First-principles data

Within G0W0+BSE, ZnCdK2F6 in No. 225 is found to have a refractive index at 589 nm with excitons of 1.522.
Al2TeSe4 in No. 87 (under uniaxial strain of -3% in the [110] direction) was studied in G0W0+BSE, where its refractive index at 589 nm with excitons equals 3.135.
InGa2AlO6 in R-3 was studied in G0W0+BSE, where its refractive index at 589 nm with excitons equals 1.954.
Within HSE06+BSE, AlBN2 in No. 160 (at 1.5 gigapascals) is found to have a refractive index at 589 nm with excitons of 2.233.
Within HSE06+BSE, ZnCdGa4O8 in F-43m is found to have a refractive index at 589 nm with excitons of 2.026.
Within HSE06+BSE, Hf3SrBa2O9 in No. 164 is found to have a refractive index at 589 nm with excitons of 2.093.
Within HSE06+BSE, Al3InN4 in No. 6 (fixed GaAl3N4 cell) is found to have a refractive index at 589 nm with excitons of 2.247.
Within HSE06+BSE, germanium carbide in No. 136 is found to have a refractive index at 589 nm with excitons of 2.898.
Within HSE06+BSE, Ca4S3Se in No. 221 is found to have a refractive index at 589 nm with excitons of 2.425.
silver thioaluminate in No. 156 was studied in HSE06+BSE, where its refractive index at 589 nm with excitons equals 2.926. In the lab, AgAlS2 (chalcopyrite, I-42d) shows a refractive index of 2.3.
Within HSE06+BSE, SnAl2MgO6 in No. 146 (+1% equibiaxial strain in (0001)) is found to have a refractive index at 589 nm with excitons of 1.919.
Within G0W0+BSE, AlZnScO4 in No. 74 is found to have a refractive index at 589 nm with excitons of 1.948.